Calculated properties

Task: estimate the r²SCAN result for Fe4Ni3Pt4 [Immm].
Answer: plasma frequency 5.21 eV, rms Fermi velocity 4.57 ×10⁵ m/s, resistivity times mean free path 10.7 ×10⁻¹⁶ Ω m², lowest plasma frequency 4.04 eV, highest plasma frequency 6.34 eV and resistivity times mean free path along best axis 6.42 ×10⁻¹⁶ Ω m²

Q: What does r²SCAN give for SmNi2Sb2 [P4/nmm]?
A: The colour CIELAB (L*) is 77, the colour CIELAB (a*) is -1, the colour CIELAB (b*) is 4 and the colour CIELAB (C*) is 4.